Calculated properties

We ran revTPSS on hexagonal Nb2SiC (P63/mmc, no. 194) (+2% biaxial strain in the (0001) plane, other dimensions held) and found that its DOS within ~0.2 eV of EF is 0.354 states/eV per atom.
When orthorhombic RuCo7 intermetallic (Pmmm, no. 47) is calculated with PBEsol, the DOS within ~0.2 eV of EF is 1.361 states/eV per atom, the degree of spin polarisation around EF is -40.01 % and the largest atomic spin magnetic moment is 1.718 μ_B.
When SrPd2Si2 (P4/nmm) (+1.12% shear strain between [001] and [110]) is calculated with r²SCAN, the DOS within ~0.2 eV of EF is 0.429 states/eV per atom, the strain energy is 0.415 meV/atom and the σ_shear is 0.644 GPa.
We ran r²SCAN on KSn2As2 (R-3m) and found that its DOS within ~0.2 eV of EF is 0.331 states/eV per atom.
When VCu (Pm-3m) is calculated with HSE12, the DOS within ~0.2 eV of EF is 0.268 states/eV per atom and the average electron speed at the Fermi level is 2.537 10⁵ m/s.
When orthorhombic ZnNi5 intermetallic (Cmmm, no. 65) (-3% uniaxial strain along [100]) is calculated with HSE06 (remark: doubtful: the cells may be in different spin or electronic states, so their differences needn't come from the stated change), the DOS within ~0.2 eV of EF is 0.313 states/eV per atom, the degree of spin polarisation around EF is -39.25 % and the largest atomic spin magnetic moment is 0.850 μ_B.
When ZrTiGeSi3 (C2) is calculated with r²SCAN, the DOS within ~0.2 eV of EF is 0.337 states/eV per atom.
We ran mBEEF on tetragonal Zr5Ru4In intermetallic (P4/mmm, no. 123) (remark: doubtful) and found that its DOS within ~0.2 eV of EF is 0.331 states/eV per atom.
We ran r²SCAN on ZrTiIr (Imma) (-0.5% biaxial strain in the (001) plane) and found that its DOS within ~0.2 eV of EF is 0.712 states/eV per atom, its strain energy is 0.823 meV/atom and its mean in-plane normal stress in the tension-positive convention is -1.300 GPa.
When monoclinic Ir3AgCu4 intermetallic (Cm, no. 8) (-1% biaxial strain in the (001) plane) is calculated with HSE06, the DOS within ~0.2 eV of EF is 0.702 states/eV per atom.
We ran PBEsol on tetragonal TaRu and found that its DOS within ~0.2 eV of EF is 0.985 states/eV per atom and its average electron speed at the Fermi level is 4.909 10⁵ m/s.
We ran GAM on Ag4Sn (C2/m) (+1.2% biaxial strain in the (100) plane) (remark: doubtful) and found that its DOS within ~0.2 eV of EF is 0.281 states/eV per atom.